clean Cu(111) surface versus an a-SiO₂ surface with 4.1 OH groups per nm², initial uptake of (cyclopentadienyl)tris(dimethylamido)hafnium after the inhibitor diethyl sulfide (100 Pa; a layer with a one-molecule gap in each cell wherever it stays), under 10 Pa of precursor; transition-state theory on r2SCAN+rVV10 (no better than guessing on published processes) (remark: this method missed its lab check on sticking probabilities; first steps on ideal surfaces, not a film's selectivity; one patch of a glass that a learned potential made; the slab has a lower form; this approach missed its lab check on selectivity; uptake on Cu(111) is rough); lg of the substrate-to-substrate uptake rate ratio, Cu(111) divided by SiO₂, T = 150 °C: 0.0; lg of the substrate-to-substrate uptake rate ratio, Cu(111) divided by SiO₂, T = 250 °C: -4.6; lg of the substrate-to-substrate uptake rate ratio, Cu(111) divided by SiO₂, T = 350 °C: -0.8